Calculated properties

Q: What does HSE06 ΔSCF on r²SCAN geometries give for an O atom (neighbours Zn at 1.96 Å (which has 4 O), Zn at 2.09 Å (4 O), In at 2.11 Å (5 O), In at 2.30 Å (5 O)) in low-density a-InGaZnO$_{4}$ (ρ = 5.53 g/cm³) (quenched, defect-free, sample ID 7) (remark: not checked against measurements; a learned potential made the glass)?
A: The O 1s core-level binding energy shift relative to the O average in the defect-free film is 0.32 eV.